DFT results

CoRuSc2 [P4/mmm, No. 123] was studied in DFT-HSE06 (remark: without LO-TO splitting), where its top optical phonon equals 338 cm-1.

Within DFT-r2SCAN, Zn2Mg3O5 [Immm, No. 71] is found to have a volume of 9.5 Å³/atom.

Within DFT-r2SCAN, LaPdGe2Si [I4mm] (-2% biaxial strain in the (100) plane) is found to have a volume of 19.2 Å³/atom.

Within DFT-HSE06, In4Sr3O9 [R3, No. 146] is found to have a calculated band gap of 3.22 eV.

Within HSE06+D3(BJ), WSnS4 [R3m, No. 160] is found to have an energy of formation of -0.54 eV/atom.

Within mBEEF, Hf2Zr2Al3 [P6/mmm] is found to have a density of states within about 0.2 eV of the Fermi level of 0.471 states/eV per atom.

Within rVV10, Nb2PdS4Se2 [C2/m, No. 12] (uniaxial [010] strain of +1%, laterally clamped) is found to have a calculated band gap of 0.00 eV.

AlCdPSe [R3m, No. 160] was studied in DFT-PBEsol, where its energy of formation equals -0.52 eV/atom.

Within MACE-MPA-0 (machine-learned potential), PdLaMgSi2 [I-4m2, No. 119] is found to have a shear modulus (Hill average) of 55.40 GPa, a Young's modulus (Hill average) of 139.1 GPa, an elastic constant C11 of 154.1 GPa, an elastic constant C12 of 50.42 GPa, an elastic constant C13 of 70.71 GPa and an elastic constant C33 of 164.8 GPa.

Within DFT-r2SCAN, AlSc [P2_1/m, No. 11] is found to have a density of states within about 0.4 eV of the Fermi level of 0.894 states/eV per atom and a highest zone-centre vibration of the computed cell of 355.8 cm⁻¹.

Within DFT-PBEsol, CuNb2S5O [P1] (+1.5% uniaxial strain along [010]) (remark: without LO-TO splitting) is found to have a top optical phonon of 654 cm-1.

stannite SnHgCu2Se4 [I-42m, No. 121] was studied in DFT-r2SCAN (remark: without LO-TO splitting), where its top optical phonon equals 229 cm-1.